DFT results

formula, symmetry, method, result
Ti2ReNi, Fm-3m, r²SCAN, D_calc 9.94 g/cc; E_hull (compound itself excluded from the hull) 18 meV per atom; cohesive energy (E_coh) 5.84 eV/atom; DOS(EF) 0.67 per eV per atom
FeCoPt2, I-4m2, r2SCAN+rVV10, formation enthalpy -0.2 eV/atom